{"formula": "SnZrTe4", "sg": "Cmc21, #36", "xc": "r2SCAN+rVV10", "lattice contribution to the thermal conductivity along a at 300 K (Boltzmann transport, r2SCAN functional) [W/m·K]": 5.95, "lattice contribution to the thermal conductivity along b at 300 K (Boltzmann transport, r2SCAN meta-GGA) [W/m·K]": 0.83, "lattice thermal conductivity κ_L in the c direction at 300 K from the phonon BTE with the r2SCAN functional [W/m·K]": 2.00, "phonon mean-free-path at a normalised accumulated thermal conductivity of 0.5 at 300 K (Peierls–Boltzmann equation, r²SCAN) [nm]": 45.5, "average lattice thermal conductivity κ_L at 300 K without isotope scattering (Boltzmann transport equation, r2SCAN) [W/m·K]": 2.96, "four-phonon scattering fraction for heat-carrying modes at 300 K from the Boltzmann transport equation with r2SCAN [%]": 5.0}
{"formula": "ZnSrOSe", "sg": "P63mc, #186", "xc": "r2SCAN", "lattice contribution to the thermal conductivity along a at 300 K (Boltzmann transport, r2SCAN functional) [W/m·K]": 5.68, "lattice contribution to the thermal conductivity along b at 300 K (Boltzmann transport, r2SCAN meta-GGA) [W/m·K]": 5.68, "lattice thermal conductivity κ_L in the c direction at 300 K from the phonon BTE with the r2SCAN functional [W/m·K]": 3.22, "phonon mean-free-path at a normalised accumulated thermal conductivity of 0.5 at 300 K (Peierls–Boltzmann equation, r²SCAN) [nm]": 19.2, "average lattice thermal conductivity κ_L at 300 K without isotope scattering (Boltzmann transport equation, r2SCAN) [W/m·K]": 4.95, "four-phonon scattering fraction for heat-carrying modes at 300 K from the Boltzmann transport equation with r2SCAN [%]": 11.0}
{"formula": "CrSeBr", "sg": "Pmmn, #59", "xc": "r2SCAN+rVV10", "remark": "without scattering by spins", "lattice contribution to the thermal conductivity along a at 300 K (Boltzmann transport, r2SCAN functional) [W/m·K]": 17.46, "lattice contribution to the thermal conductivity along b at 300 K (Boltzmann transport, r2SCAN meta-GGA) [W/m·K]": 8.70, "lattice thermal conductivity κ_L in the c direction at 300 K from the phonon BTE with the r2SCAN functional [W/m·K]": 0.97, "average lattice thermal conductivity κ_L at 300 K without isotope scattering (Boltzmann transport equation, r2SCAN) [W/m·K]": 9.38, "κ_lat along the highest-conductivity axis (T = 300 K, r2SCAN+rVV10) [W/m·K]": 17.5}
{"formula": "B20 RuSi", "xc": "r2SCAN", "lattice contribution to the thermal conductivity along a at 300 K (Boltzmann transport, r2SCAN functional) [W/m·K]": 16.02, "lattice contribution to the thermal conductivity along b at 300 K (Boltzmann transport, r2SCAN meta-GGA) [W/m·K]": 16.02, "lattice thermal conductivity κ_L in the c direction at 300 K from the phonon BTE with the r2SCAN functional [W/m·K]": 16.02, "phonon mean-free-path at a normalised accumulated thermal conductivity of 0.5 at 300 K (Peierls–Boltzmann equation, r²SCAN) [nm]": 72.5, "average lattice thermal conductivity κ_L at 300 K without isotope scattering (Boltzmann transport equation, r2SCAN) [W/m·K]": 16.69, "four-phonon scattering fraction for heat-carrying modes at 300 K from the Boltzmann transport equation with r2SCAN [%]": 3.6}
{"formula": "Ga2Cu2SeS3", "sg": "C2, #5", "xc": "r2SCAN", "lattice contribution to the thermal conductivity along a at 300 K (Boltzmann transport, r2SCAN functional) [W/m·K]": 9.81, "lattice contribution to the thermal conductivity along b at 300 K (Boltzmann transport, r2SCAN meta-GGA) [W/m·K]": 8.55, "lattice thermal conductivity κ_L in the c direction at 300 K from the phonon BTE with the r2SCAN functional [W/m·K]": 9.23, "phonon mean-free-path at a normalised accumulated thermal conductivity of 0.5 at 300 K (Peierls–Boltzmann equation, r²SCAN) [nm]": 190.1, "average lattice thermal conductivity κ_L at 300 K without isotope scattering (Boltzmann transport equation, r2SCAN) [W/m·K]": 9.28, "four-phonon scattering fraction for heat-carrying modes at 300 K from the Boltzmann transport equation with r2SCAN [%]": 12.5}
{"formula": "SrAs2O6", "sg": "P63/mcm, #193", "xc": "r2SCAN", "lattice contribution to the thermal conductivity along a at 300 K (Boltzmann transport, r2SCAN functional) [W/m·K]": 18.85, "lattice contribution to the thermal conductivity along b at 300 K (Boltzmann transport, r2SCAN meta-GGA) [W/m·K]": 18.85, "lattice thermal conductivity κ_L in the c direction at 300 K from the phonon BTE with the r2SCAN functional [W/m·K]": 8.18, "phonon mean-free-path at a normalised accumulated thermal conductivity of 0.5 at 300 K (Peierls–Boltzmann equation, r²SCAN) [nm]": 41.0, "average lattice thermal conductivity κ_L at 300 K without isotope scattering (Boltzmann transport equation, r2SCAN) [W/m·K]": 15.35, "four-phonon scattering fraction for heat-carrying modes at 300 K from the Boltzmann transport equation with r2SCAN [%]": 2.6}
{"formula": "ZrSrGeO5", "sg": "C2/c, #15", "xc": "r2SCAN", "lattice contribution to the thermal conductivity along a at 300 K (Boltzmann transport, r2SCAN functional) [W/m·K]": 2.57, "lattice contribution to the thermal conductivity along b at 300 K (Boltzmann transport, r2SCAN meta-GGA) [W/m·K]": 1.94, "lattice thermal conductivity κ_L in the c direction at 300 K from the phonon BTE with the r2SCAN functional [W/m·K]": 2.25, "phonon mean-free-path at a normalised accumulated thermal conductivity of 0.5 at 300 K (Peierls–Boltzmann equation, r²SCAN) [nm]": 4.1, "average lattice thermal conductivity κ_L at 300 K without isotope scattering (Boltzmann transport equation, r2SCAN) [W/m·K]": 2.38, "four-phonon scattering fraction for heat-carrying modes at 300 K from the Boltzmann transport equation with r2SCAN [%]": 13.6}
{"formula": "SnGa2MgN4", "sg": "I-42m, #121", "xc": "r2SCAN", "lattice contribution to the thermal conductivity along a at 300 K (Boltzmann transport, r2SCAN functional) [W/m·K]": 67.50, "lattice contribution to the thermal conductivity along b at 300 K (Boltzmann transport, r2SCAN meta-GGA) [W/m·K]": 67.50, "lattice thermal conductivity κ_L in the c direction at 300 K from the phonon BTE with the r2SCAN functional [W/m·K]": 69.71, "phonon mean-free-path at a normalised accumulated thermal conductivity of 0.5 at 300 K (Peierls–Boltzmann equation, r²SCAN) [nm]": 321.7, "average lattice thermal conductivity κ_L at 300 K without isotope scattering (Boltzmann transport equation, r2SCAN) [W/m·K]": 75.76, "four-phonon scattering fraction for heat-carrying modes at 300 K from the Boltzmann transport equation with r2SCAN [%]": 3.0}
{"formula": "Mg2SiO4", "sg": "Fd-3m", "xc": "r2SCAN", "lattice contribution to the thermal conductivity along a at 300 K (Boltzmann transport, r2SCAN functional) [W/m·K]": 33.17, "lattice contribution to the thermal conductivity along b at 300 K (Boltzmann transport, r2SCAN meta-GGA) [W/m·K]": 33.17, "lattice thermal conductivity κ_L in the c direction at 300 K from the phonon BTE with the r2SCAN functional [W/m·K]": 33.17, "phonon mean-free-path at a normalised accumulated thermal conductivity of 0.5 at 300 K (Peierls–Boltzmann equation, r²SCAN) [nm]": 60.9, "average lattice thermal conductivity κ_L at 300 K without isotope scattering (Boltzmann transport equation, r2SCAN) [W/m·K]": 34.43, "four-phonon scattering fraction for heat-carrying modes at 300 K from the Boltzmann transport equation with r2SCAN [%]": 3.5, "observed": "Mg2SiO4 (forsterite, Pnma): thermal conductivity = 3 W/(m K) (ceramic, approximate typical value), thermal conductivity = 5.573 W/(m K)"}
{"formula": "wurtzite ZnS", "xc": "r2SCAN", "lattice contribution to the thermal conductivity along a at 300 K (Boltzmann transport, r2SCAN functional) [W/m·K]": 36.53, "lattice contribution to the thermal conductivity along b at 300 K (Boltzmann transport, r2SCAN meta-GGA) [W/m·K]": 36.53, "lattice thermal conductivity κ_L in the c direction at 300 K from the phonon BTE with the r2SCAN functional [W/m·K]": 37.89, "phonon mean-free-path at a normalised accumulated thermal conductivity of 0.5 at 300 K (Peierls–Boltzmann equation, r²SCAN) [nm]": 394.7, "average lattice thermal conductivity κ_L at 300 K without isotope scattering (Boltzmann transport equation, r2SCAN) [W/m·K]": 40.60, "Γ_4ph/Γ_total of heat-carrying phonons (r2SCAN, 300 K) [%]": 20.4, "observed": "ZnS (cubic, F-43m): thermal conductivity = 27 W/(m K) (single crystal, undoped); ZnS (wurtzite, P63mc): thermal conductivity = 27 W/(m K) (in the basal plane)"}
{"formula": "AlYCaSiO6", "sg": "Pc, #7", "xc": "r2SCAN", "lattice contribution to the thermal conductivity along a at 300 K (Boltzmann transport, r2SCAN functional) [W/m·K]": 5.35, "lattice contribution to the thermal conductivity along b at 300 K (Boltzmann transport, r2SCAN meta-GGA) [W/m·K]": 6.12, "lattice thermal conductivity κ_L in the c direction at 300 K from the phonon BTE with the r2SCAN functional [W/m·K]": 5.89, "phonon mean-free-path at a normalised accumulated thermal conductivity of 0.5 at 300 K (Peierls–Boltzmann equation, r²SCAN) [nm]": 41.9, "average lattice thermal conductivity κ_L at 300 K without isotope scattering (Boltzmann transport equation, r2SCAN) [W/m·K]": 5.80, "four-phonon scattering fraction for heat-carrying modes at 300 K from the Boltzmann transport equation with r2SCAN [%]": 4.7}
{"formula": "Ti2Y2O5S2", "sg": "I4/mmm, #139", "xc": "r2SCAN", "lattice contribution to the thermal conductivity along a at 300 K (Boltzmann transport, r2SCAN functional) [W/m·K]": 9.01, "lattice contribution to the thermal conductivity along b at 300 K (Boltzmann transport, r2SCAN meta-GGA) [W/m·K]": 9.01, "lattice thermal conductivity κ_L in the c direction at 300 K from the phonon BTE with the r2SCAN functional [W/m·K]": 3.69, "phonon mean-free-path at a normalised accumulated thermal conductivity of 0.5 at 300 K (Peierls–Boltzmann equation, r²SCAN) [nm]": 26.7, "average lattice thermal conductivity κ_L at 300 K without isotope scattering (Boltzmann transport equation, r2SCAN) [W/m·K]": 7.26, "four-phonon scattering fraction for heat-carrying modes at 300 K from the Boltzmann transport equation with r2SCAN [%]": 5.8}
{"formula": "Cu3Y7Te12", "sg": "P1, #1", "xc": "r2SCAN+rVV10", "lattice contribution to the thermal conductivity along a at 300 K (Boltzmann transport, r2SCAN functional) [W/m·K]": 1.82, "lattice contribution to the thermal conductivity along b at 300 K (Boltzmann transport, r2SCAN meta-GGA) [W/m·K]": 1.83, "lattice thermal conductivity κ_L in the c direction at 300 K from the phonon BTE with the r2SCAN functional [W/m·K]": 1.02, "phonon mean-free-path at a normalised accumulated thermal conductivity of 0.5 at 300 K (Peierls–Boltzmann equation, r²SCAN) [nm]": 49.0, "average lattice thermal conductivity κ_L at 300 K without isotope scattering (Boltzmann transport equation, r2SCAN) [W/m·K]": 1.57, "four-phonon scattering fraction for heat-carrying modes at 300 K from the Boltzmann transport equation with r2SCAN [%]": 7.4}
{"formula": "zinc-blende BePo", "sg": "F-43m, #216", "xc": "r2SCAN", "lattice contribution to the thermal conductivity along a at 300 K (Boltzmann transport, r2SCAN functional) [W/m·K]": 48.78, "lattice contribution to the thermal conductivity along b at 300 K (Boltzmann transport, r2SCAN meta-GGA) [W/m·K]": 48.78, "lattice thermal conductivity κ_L in the c direction at 300 K from the phonon BTE with the r2SCAN functional [W/m·K]": 48.78, "phonon mean-free-path at a normalised accumulated thermal conductivity of 0.5 at 300 K (Peierls–Boltzmann equation, r²SCAN) [nm]": 151.6, "average lattice thermal conductivity κ_L at 300 K without isotope scattering (Boltzmann transport equation, r2SCAN) [W/m·K]": 48.78, "four-phonon scattering fraction for heat-carrying modes at 300 K from the Boltzmann transport equation with r2SCAN [%]": 11.9}
{"formula": "OsTe2", "sg": "Pnnm, #58", "xc": "r2SCAN", "lattice contribution to the thermal conductivity along a at 300 K (Boltzmann transport, r2SCAN functional) [W/m·K]": 26.63, "lattice contribution to the thermal conductivity along b at 300 K (Boltzmann transport, r2SCAN meta-GGA) [W/m·K]": 24.49, "lattice thermal conductivity κ_L in the c direction at 300 K from the phonon BTE with the r2SCAN functional [W/m·K]": 38.82, "phonon mean-free-path at a normalised accumulated thermal conductivity of 0.5 at 300 K (Peierls–Boltzmann equation, r²SCAN) [nm]": 85.4, "average lattice thermal conductivity κ_L at 300 K without isotope scattering (Boltzmann transport equation, r2SCAN) [W/m·K]": 33.63, "four-phonon scattering fraction for heat-carrying modes at 300 K from the Boltzmann transport equation with r2SCAN [%]": 5.0}
{"formula": "RaMg2As2O8", "sg": "R-3, #148", "xc": "r2SCAN", "lattice contribution to the thermal conductivity along a at 300 K (Boltzmann transport, r2SCAN functional) [W/m·K]": 4.44, "lattice contribution to the thermal conductivity along b at 300 K (Boltzmann transport, r2SCAN meta-GGA) [W/m·K]": 4.44, "lattice thermal conductivity κ_L in the c direction at 300 K from the phonon BTE with the r2SCAN functional [W/m·K]": 1.80, "phonon mean-free-path at a normalised accumulated thermal conductivity of 0.5 at 300 K (Peierls–Boltzmann equation, r²SCAN) [nm]": 11.7, "average lattice thermal conductivity κ_L at 300 K without isotope scattering (Boltzmann transport equation, r2SCAN) [W/m·K]": 3.58, "four-phonon scattering fraction for heat-carrying modes at 300 K from the Boltzmann transport equation with r2SCAN [%]": 7.2}